Simulation summary

Formula	System	Theory	Remark	Average length of the stretching bonds [Å]
amorphous SiO₂ surface with 4.1 OH groups per nm²	band of the antisymmetric Si-Cl stretch of Cl bonded to Si (one mode per cell) at the reacting site after the step O-H* + Si(nPr)Cl3 → O-Si(nPr)Cl2* + HCl, cell area 1.5 nm²	DFT-PBEsol	one small patch, and a learned potential made the glass; the product may have lower forms	2.062